Simulation summary

compound; symmetry; method; result
triclinic C₁₅H₁₀F₂O; P-1, No. 2; r²SCAN+rVV10 shifted to the HSE06 gap; "long-wavelength refractive index 1.88; high-frequency dielectric constant 3.52; refractive index n (λ = 589 nm) 1.99; Δn(λ → ∞) 0.657; optical anisotropy Δn (589 nm) 0.846; Abbe number 8.4"
tetragonal Zn₂SnSe₄ (zinc tin selenide); I-4, No. 82; r²SCAN+rVV10 shifted to the HSE06 gap; "long-wavelength refractive index 2.67; high-frequency dielectric constant 7.11; refractive index n (λ = 589 nm) 3.01; Δn(λ → ∞) 0.034; optical anisotropy Δn (589 nm) 0.129; E_onset (direct absorption, α = 1/μm) 1.82 eV"